First-principles data

Calculations on a Zn atom (neighbours O at 1.92, 1.93 and 1.99 Å; H at 1.73 Å; nearest metal Zn at 2.88 Å; 1.73 Å from the defect) at interstitial H (charge 0; as H on metal; nearest metals Zn at 1.7 Å, Zn at 1.7 Å, Zn at 2.8 Å, Zn at 3.0 Å and Zn at 3.1 Å) in amorphous In-Ga-Zn-O (In:Ga:Zn = 1:3:6) with HSE06 on r2SCAN geometries (remark: a learned potential made the glass; the structure isn't a minimum in HSE06; the isotropic part lacks core polarization; this form is never the stable one in HSE06) yield a ⁶⁷Zn isotropic hf coupling of -27.6 MHz, a smallest-magnitude principal value of the ⁶⁷Zn hyperfine tensor of -16.6 MHz, a principal ⁶⁷Zn hyperfine coupling constant of intermediate magnitude of -31.9 MHz and a ⁶⁷Zn hyperfine coupling Azz (largest-magnitude principal value) of -34.4 MHz.

With r2SCAN, we obtain for a Zn atom (neighbours O at 2.03, 2.06, 2.10, 2.13 and 2.22 Å; H at 1.83 Å; nearest metal Ga at 2.86 Å; 1.83 Å from the defect) at interstitial H (charge 0; as H on metal; nearest metals Zn at 1.7 Å, Zn at 1.8 Å, Ga at 2.9 Å, Zn at 3.4 Å and Zn at 3.5 Å) in InGaZnO4 (amorphous, quench rate = 3 K/ps) (remark: a learned potential made the glass; the isotropic part lacks core polarization; this form is never the stable one in HSE06) a ⁶⁷Zn isotropic hf coupling of -34.6 MHz, a smallest-magnitude principal value of the ⁶⁷Zn hyperfine tensor of -19.0 MHz, a principal ⁶⁷Zn hyperfine coupling constant of intermediate magnitude of -40.2 MHz and a ⁶⁷Zn hyperfine coupling Azz (largest-magnitude principal value) of -44.6 MHz.

Calculations on a Zn atom (neighbours O at 1.99, 2.03, 2.21 and 2.42 Å; H at 1.82 Å; nearest metal Ga at 3.00 Å; 1.82 Å from the defect) at an O vacancy holding one H (charge 0; as H on metal; the missing O was bonded to 2 Ga and 1 Zn; nearest metals Ga at 1.9 Å, Ga at 2.0 Å, Zn at 2.3 Å, Ga at 3.2 Å and Ga at 3.3 Å) in amorphous Ga-Zn oxide (Ga:Zn = 5:1) with r2SCAN (remark: not checked against measurements; a learned potential made the glass; it may ionize in a larger cell; the isotropic part lacks core polarization; this form is never the stable one in HSE06) yield a ⁶⁷Zn isotropic hf coupling of 26.4 MHz, a smallest-magnitude principal value of the ⁶⁷Zn hyperfine tensor of 24.5 MHz, a principal ⁶⁷Zn hyperfine coupling constant of intermediate magnitude of 25.4 MHz and a ⁶⁷Zn hyperfine coupling Azz (largest-magnitude principal value) of 29.3 MHz.

With r2SCAN, we obtain for a Zn atom (neighbours O at 1.94, 1.99, 2.07 and 2.08 Å; H at 1.86 Å; nearest metal Zn at 2.90 Å; 1.86 Å from the defect) at an O vacancy holding two H (charge +1; as two H on metals; the missing O was bonded to 1 Ga and 2 Zn; nearest metals Ga at 1.9 Å, Zn at 2.0 Å, Zn at 2.2 Å, Zn at 3.2 Å and Ga at 3.3 Å) in amorphous In-Ga-Zn oxide (In:Ga:Zn = 1:1:2) (remark: a learned potential made the glass; the structure isn't a minimum in HSE06; the isotropic part lacks core polarization; this form is never the stable one in HSE06) a ⁶⁷Zn isotropic hf coupling of -30.4 MHz, a smallest-magnitude principal value of the ⁶⁷Zn hyperfine tensor of -18.4 MHz, a principal ⁶⁷Zn hyperfine coupling constant of intermediate magnitude of -33.6 MHz and a ⁶⁷Zn hyperfine coupling Azz (largest-magnitude principal value) of -39.1 MHz.

Calculations on a Zn atom (neighbours O at 1.91, 1.93, 1.94 and 2.03 Å; nearest metal Zn at 2.91 Å; 4.03 Å from the defect) at interstitial H (charge 0; as H on metal; nearest metals Zn at 1.7 Å, Zn at 1.8 Å, Zn at 2.1 Å, Ga at 3.3 Å and Ga at 3.5 Å) in a-GaZnO (Ga:Zn = 2:1) with r2SCAN (remark: a learned potential made the glass; the isotropic part lacks core polarization; this form is never the stable one in HSE06) yield a ⁶⁷Zn isotropic hf coupling of -9.4 MHz, a smallest-magnitude principal value of the ⁶⁷Zn hyperfine tensor of -7.3 MHz, a principal ⁶⁷Zn hyperfine coupling constant of intermediate magnitude of -9.2 MHz and a ⁶⁷Zn hyperfine coupling Azz (largest-magnitude principal value) of -11.5 MHz.

With r2SCAN, we obtain for a Zn atom (neighbours O at 1.98, 2.01, 2.08 and 2.14 Å; nearest metal Ga at 2.91 Å; 2.14 Å from the defect) at an O vacancy (charge +1; the missing O was bonded to 2 Ga and 1 Zn; nearest metals Ga at 1.8 Å, Zn at 2.1 Å, Ga at 2.6 Å, Zn at 3.2 Å and Ga at 3.5 Å) in a-GaZnO (Ga:Zn = 1:1) (remark: not checked against measurements; a learned potential made the glass; the isotropic part lacks core polarization; this form is never the stable one in HSE06) a ⁶⁷Zn isotropic hf coupling of 51.1 MHz, a smallest-magnitude principal value of the ⁶⁷Zn hyperfine tensor of 46.4 MHz, a principal ⁶⁷Zn hyperfine coupling constant of intermediate magnitude of 48.7 MHz and a ⁶⁷Zn hyperfine coupling Azz (largest-magnitude principal value) of 58.3 MHz.

Calculations on a Zn atom (neighbours O at 1.96, 2.04, 2.06, 2.11 and 2.11 Å; nearest metal In at 2.98 Å; 4.32 Å from the defect) at an O vacancy holding two H (charge +1; as two H on metals; the missing O was bonded to 2 In and 2 Zn; nearest metals Zn at 2.1 Å, In at 2.3 Å, In at 2.5 Å, In at 3.0 Å and Zn at 3.3 Å) in a-InZnO (In:Zn = 2:1) with HSE06 on r2SCAN geometries (remark: a learned potential made the glass; the structure isn't a minimum in HSE06; the isotropic part lacks core polarization; this form is never the stable one in HSE06) yield a ⁶⁷Zn isotropic hf coupling of -2.0 MHz, a smallest-magnitude principal value of the ⁶⁷Zn hyperfine tensor of -1.7 MHz, a principal ⁶⁷Zn hyperfine coupling constant of intermediate magnitude of -2.0 MHz and a ⁶⁷Zn hyperfine coupling Azz (largest-magnitude principal value) of -2.2 MHz.

With LAK on r2SCAN geometries, we obtain for a Zn atom (neighbours O at 1.87, 1.93 and 1.93 Å; nearest metal Ga at 3.13 Å; 2.02 Å from the defect) at an O vacancy holding two H (charge +1; as H2; the missing O was bonded to 1 In, 1 Ga and 1 Zn; nearest metals Ga at 2.0 Å, Zn at 2.0 Å, In at 2.9 Å, Ga at 3.1 Å and Ga at 3.2 Å) in amorphous In-Ga-Zn-O (In:Ga:Zn = 1:2:1) (remark: not checked against measurements; a learned potential made the glass; the isotropic part lacks core polarization; this form is never the stable one in HSE06) a ⁶⁷Zn isotropic hf coupling of 69.6 MHz, a smallest-magnitude principal value of the ⁶⁷Zn hyperfine tensor of 61.9 MHz, a principal ⁶⁷Zn hyperfine coupling constant of intermediate magnitude of 64.5 MHz and a ⁶⁷Zn hyperfine coupling Azz (largest-magnitude principal value) of 82.4 MHz.